DFT results

Calculations on the ligand transfer O* + GeF4 → O-GeF3* + F*, which hands F to a top Zn atom (originally bonded to 3 O) on bare wurtzite ZnO(10-10) (1.34 nm² cell) with ωB97M-V//r2SCAN+rVV10 (remark: not checked against measurements) yield an adsorption energy before reaction (negative if bound) of -2.60 eV and a reaction energy (from the separated reactants to the product) of -2.35 eV.

Calculations on the reaction AsH3(g) → AsH2* + H* (dissociative adsorption; AsH2 goes to the Ga atom and H to the As atom) at two bonded surface atoms (bare Ga and bare As) on adsorbate-free In0.5Ga0.5As(110) (1.46 nm² supercell) with HSE06-D3(BJ)//r2SCAN+rVV10 (remark: not checked against measurements; one random arrangement of the alloy) yield an adsorption energy before reaction (negative if bound) of -0.77 eV, a reaction energy (from the separated reactants to the product) of -0.41 eV and a reaction energy (from the separated reactants to the product, at the best site found) of -0.89 eV.